DFT results

formula	symmetry	system	theory	remark	result
non-crystalline HfSiO4	-	reaction Si-O + H2 → Si-H + H-O of one molecule with one Si-O bond, at one 1.62 Å bond picked for a low transition state, with the attacked Si bonded to 4 O, and the leaving O to 1 Si and 2 Hf at angles of 98° and 155° to the bond, at the transition state	r2SCAN+rVV10	a learned potential made the glass; other bonds change too; the attacked bond doesn't fully break	imaginary frequency (rest of the glass fixed) 579 cm⁻¹; Si(attacked)–O(leaving) distance 1.65 Å; Si···H separation of the attacked centre and the guest molecule's attacking atom 2.30 Å; H···H distance (attacking atom of the molecule to transferred atom) 1.08 Å; internuclear distance r from the migrating H to the leaving-group O 1.15 Å
B2 TlMg	Pm-3m, no. 221	DFT-r2SCAN optimised crystal structure	PBEsol + Boltzmann transport with a constant mean free path	the same calculation in r2SCAN missed its lab check	n_H(295 K) from the magnitude of the mean Hall coefficient 8.62 ×10²² cm⁻³; μ_H(295 K) per nm of mean free path 0.823 cm2/V·s
diamond cubic Si	Fd-3m	interstitial Sc, charge 0, spin 3/2, about Td symmetry, nucleus: Si with 4 Si at 2.35 to 2.36 Å, 8.06 Å from the atom with the most spin, mean of 24 alike	DD-PBE0 on HSE06 geometries	the ground state is unsure; sensitive to the k-mesh	Voronoi spin population of the atom 0.007 electrons
pristine Ru(0001)	-	reaction [C4H9S]* + CoCp(CO)2 → C5H5* + [C4H9S]Co(CO)2 (CoCp(CO)2 = dicarbonyl(cyclopentadienyl)cobalt) at a full inhibitor layer of butanethiol (bound by BuSH → C4H9S* + ½ H2; 5.7 per nm²), 1.57 nm² supercell, gas pressure 10 Pa	transition-state theory on optB88-vdW//r2SCAN+rVV10	not checked against measurements; a higher saddle may lie on the way; an inhibitor lifts off the surface, over an unknown barrier; from a constrained structure, not a true saddle; includes a rearrangement of the surface; other bonds change too; the products lie above the transition state; the top may be a constrained point on the way into the layer; with estimated vibrations	log10(net TOF / s⁻¹) at 150 °C, without competing reactions -26.1; log10(net TOF / s⁻¹) at 250 °C, without competing reactions -21.4; log10(net TOF / s⁻¹) at 350 °C, without competing reactions -18.2